According to r2SCAN+rVV10 with HSE06 band edges, AlGaN2(100) (Pmc2_1) [wurtzite (11-20)]/ZnSnF6(01-12) (R-3) has a valence band discontinuity ΔEv (positive if higher in AlGaN2) of 2.58 eV and a conduction band discontinuity ΔEc (positive if higher in AlGaN2) of 0.643 eV.
According to r2SCAN+rVV10 with HSE06 band edges, ZrO2(100) (P4_2/nmc)/CaHBr(001) (P4/nmm) has a valence band discontinuity ΔEv (positive if higher in ZrO2) of 0.290 eV and a conduction band discontinuity ΔEc (positive if higher in ZrO2) of 0.828 eV.
At the r2SCAN+rVV10 with HSE06 band edges level, Ag2SO4(001) (Fddd)/Mg3Nb6O11(0001) (P-3m1) shows a valence band discontinuity ΔEv (positive if higher in Ag2SO4) of -0.847 eV and a conduction band discontinuity ΔEc (positive if higher in Ag2SO4) of 1.13 eV.
At the r2SCAN+rVV10 with HSE06 band edges level, ZnSiN2(010) (Pna2_1)/Ba4Sb2O(001) (I4/mmm) shows a valence band discontinuity ΔEv (positive if higher in ZnSiN2) of -2.65 eV and a conduction band discontinuity ΔEc (positive if higher in ZnSiN2) of 1.27 eV.
At the r2SCAN+rVV10 with HSE06 band edges level, ErAuSn(110) (F-43m)/CuInS2(110) (I-42d) (remark: 4f levels left out) shows a valence band discontinuity ΔEv (positive if higher in ErAuSn) of 1.15 eV and a conduction band discontinuity ΔEc (positive if higher in ErAuSn) of -0.0103 eV.
According to r2SCAN+rVV10 with HSE06 band edges, P42/mnm GeO2(100) on Pbcn AlTaO4(010), fit 2 has a valence band discontinuity ΔEv (positive if higher in GeO2) of -1.48 eV and a conduction band discontinuity ΔEc (positive if higher in GeO2) of -2.71 eV.
According to r2SCAN+rVV10 with HSE06 band edges, SnSe2(0001) (P-3m1)/BiOBr(001) (P4/nmm) has a valence band discontinuity ΔEv (positive if higher in SnSe2) of 1.36 eV and a conduction band discontinuity ΔEc (positive if higher in SnSe2) of -0.168 eV.
At the r2SCAN+rVV10 with HSE06 band edges level, Pmn21 Ag3PSe4(010) on P-421m BaTe3(100) shows a valence band discontinuity ΔEv (positive if higher in Ag3PSe4) of 0.207 eV and a conduction band discontinuity ΔEc (positive if higher in Ag3PSe4) of 0.152 eV.
At the r2SCAN+rVV10 with HSE06 band edges level, CuInS2(110) (I-42d)/GaAs(110) (F-43m) shows a valence band discontinuity ΔEv (positive if higher in CuInS2) of -0.540 eV and a conduction band discontinuity ΔEc (positive if higher in CuInS2) of -0.658 eV.
At the r2SCAN+rVV10 with HSE06 band edges level, CsS(010) (Immm)/Ca2V2O7(001) (P-1) shows a valence band discontinuity ΔEv (positive if higher in CsS) of 3.11 eV and a conduction band discontinuity ΔEc (positive if higher in CsS) of 1.31 eV.
At the r2SCAN+rVV10 with HSE06 band edges level, SrCO3(001) (Pnma)/Cu2O(111) (Pn-3m) shows a valence band discontinuity ΔEv (positive if higher in SrCO3) of -3.06 eV and a conduction band discontinuity ΔEc (positive if higher in SrCO3) of 1.39 eV.
According to r2SCAN+rVV10 with HSE06 band edges, Ba5Sb4(001) (Cmce)/BaSe(100) (Fm-3m), coincidence cell 2 has a valence band discontinuity ΔEv (positive if higher in Ba5Sb4) of 1.59 eV and a conduction band discontinuity ΔEc (positive if higher in Ba5Sb4) of -0.359 eV.
According to r2SCAN+rVV10 with HSE06 band edges, P63mc CdSe(10-10) on P2/c YTaO4(11-1), fit 2 has a valence band discontinuity ΔEv (positive if higher in CdSe) of 2.25 eV and a conduction band discontinuity ΔEc (positive if higher in CdSe) of -1.93 eV.
At the r2SCAN+rVV10 with HSE06 band edges level, Pnma LaGaO3(110) on P42/mnm TiO2(101) shows a valence band discontinuity ΔEv (positive if higher in LaGaO3) of -0.707 eV and a conduction band discontinuity ΔEc (positive if higher in LaGaO3) of 1.42 eV.
At the r2SCAN+rVV10 with HSE06 band edges level, KCl(100) (Fm-3m)/YBO3(100) (Cmcm) shows a valence band discontinuity ΔEv (positive if higher in KCl) of -0.623 eV and a conduction band discontinuity ΔEc (positive if higher in KCl) of -1.15 eV.
At the r2SCAN+rVV10 with HSE06 band edges level, NaF(100) (Fm-3m)/MoSe2(0001) (P6_3/mmc) shows a valence band discontinuity ΔEv (positive if higher in NaF) of -3.22 eV and a conduction band discontinuity ΔEc (positive if higher in NaF) of 4.21 eV.